- amorphous Ga-Zn oxide (Ga:Zn = 5:1), Ga atom (neighbours O at 1.90, 1.92, 2.00 and 2.00 Å; H at 1.61 Å; nearest metal Ga at 2.93 Å; 1.61 Å from the defect) at an O vacancy with one H 2.1 Å away (charge -1; as H on metal; the missing O was bonded to 3 Ga; the metals nearest to the vacant site are Ga at 1.5 Å, Ga at 1.6 Å, Ga at 2.1 Å, Ga at 3.2 Å and Zn at 3.3 Å): LAK on r²SCAN geometries (remark: such values missed their lab check; a learned potential made the glass; metals trap two of the electrons) quadrupole coupling C_Q of ⁷¹Ga -22.4 MHz, field-gradient asymmetry η 0.87
- a-GaZnO (Ga:Zn = 2:1), Ga atom (bonded to 5 O at 1.84 to 2.05 Å), quenched sample no. 5, free of defects: r²SCAN (remark: such values missed their lab check; a learned potential made the glass) quadrupole coupling C_Q of ⁷¹Ga -20.7 MHz, field-gradient asymmetry η 0.55
- a-GaZnO (Ga:Zn = 1:2), Ga atom (bonded to 4 O at 1.81 to 1.87 Å) (the higher in coupling of 2 such), quenched sample no. 5, free of defects: HSE06 on r²SCAN geometries (remark: such values missed their lab check; a learned potential made the glass) quadrupole coupling C_Q of ⁷¹Ga 14.1 MHz
- a-InGaO (In:Ga = 1:5), Ga atom (bonded to 4 O; 2.42 Å from the defect) at interstitial H (charge +1; as a hydroxyl; nearest metals Ga at 2.4 Å, Ga at 2.5 Å, Ga at 2.6 Å, In at 2.8 Å and Ga at 2.8 Å): r²SCAN (remark: such values missed their lab check; a learned potential made the glass) quadrupole coupling C_Q of ⁷¹Ga 17.7 MHz, field-gradient asymmetry η 0.43
- amorphous In-Ga-Zn-O (In:Ga:Zn = 1:4:1), Ga atom (bonded to 4 O; 2.94 Å from the defect) at an O vacancy holding two H (charge 0; as two H on metals; the missing O was bonded to 1 In, 1 Ga and 2 Zn; nearest metals Zn at 1.9 Å, Zn at 2.0 Å, In at 2.2 Å, Ga at 2.3 Å and Ga at 3.6 Å): HSE06 on r²SCAN geometries (remark: such values missed their lab check; a learned potential made the glass; includes a lasting rearrangement of the glass; the sign means little, as η is near 1) quadrupole coupling C_Q of ⁷¹Ga -19.8 MHz
- a-InGaO (In:Ga = 1:1), Ga atom (bonded to 4 O at 1.86 to 1.89 Å) (the lower in coupling of 2 such), quenched sample no. 5, free of defects: HSE06 on r²SCAN geometries (remark: such values missed their lab check; a learned potential made the glass; the sign means little, as η is near 1) quadrupole coupling C_Q of ⁷¹Ga -13.0 MHz
- amorphous In-Ga-Zn-O (In:Ga:Zn = 1:2:1), Ga atom (bonded to 4 O; 2.77 Å from the defect) at interstitial H (charge +1; as a hydroxyl; nearest metals Zn at 2.2 Å, Zn at 2.6 Å, Ga at 2.7 Å, Ga at 2.8 Å and In at 2.9 Å): r²SCAN (remark: such values missed their lab check; a learned potential made the glass) quadrupole coupling C_Q of ⁷¹Ga 25.2 MHz, field-gradient asymmetry η 0.73
- amorphous In-Ga-Zn-O (In:Ga:Zn = 1:3:2), Ga atom (bonded to 4 O at 1.79 to 1.88 Å), quenched sample no. 6, free of defects: r²SCAN (remark: such values missed their lab check; a learned potential made the glass) quadrupole coupling C_Q of ⁷¹Ga 18.9 MHz, field-gradient asymmetry η 0.63
- a-InGaO (In:Ga = 1:2), Ga atom (bonded to 5 O; 2.41 Å from the defect) at an O vacancy holding two H (charge 0; as two H on metals; the missing O was bonded to 2 Ga; nearest metals Ga at 1.7 Å, Ga at 1.9 Å, Ga at 2.6 Å, In at 3.4 Å and In at 3.5 Å): r²SCAN (remark: such values missed their lab check; a learned potential made the glass; includes a lasting rearrangement of the glass) quadrupole coupling C_Q of ⁷¹Ga 17.7 MHz, field-gradient asymmetry η 0.34
- amorphous Ga-Zn oxide (Ga:Zn = 1:1), Ga atom (bonded to 5 O; 3.26 Å from the defect) at interstitial H (charge -1; as H on metal; nearest metals Zn at 1.7 Å, Zn at 1.7 Å, Zn at 3.2 Å, Ga at 3.3 Å and Ga at 3.3 Å): HSE06 on r²SCAN geometries (remark: such values missed their lab check; a learned potential made the glass; usually not the lowest form at this charge) quadrupole coupling C_Q of ⁷¹Ga -14.0 MHz
- amorphous In-Ga-Zn-O (In:Ga:Zn = 1:3:6), Ga atom (neighbours O at 1.83, 1.84 and 1.90 Å; H at 1.61 Å; nearest metal Zn at 2.99 Å; 1.61 Å from the defect) at an O vacancy holding one H (charge +1; as H on metal; the missing O was bonded to 2 Ga and 2 Zn; nearest metals Zn at 1.8 Å, Ga at 1.9 Å, Ga at 2.4 Å, Zn at 2.4 Å and Ga at 3.5 Å): HSE06 on r²SCAN geometries (remark: such values missed their lab check; a learned potential made the glass) quadrupole coupling C_Q of ⁷¹Ga 15.0 MHz, field-gradient asymmetry η 0.05
- glassy InGaZnO4, Ga atom (bonded to 4 O; 2.93 Å from the defect) at an O vacancy holding one H (charge -1; as H on metal; the missing O was bonded to 1 In, 1 Ga and 1 Zn; nearest metals Zn at 1.7 Å, In at 1.9 Å, Ga at 2.3 Å, Ga at 2.6 Å and Ga at 3.1 Å): HSE06 on r²SCAN geometries (remark: such values missed their lab check; a learned potential made the glass; it may ionize in a larger cell; metals trap two of the electrons, and in HSE06 such forms are almost never as stable as charge +1) quadrupole coupling C_Q of ⁷¹Ga -22.1 MHz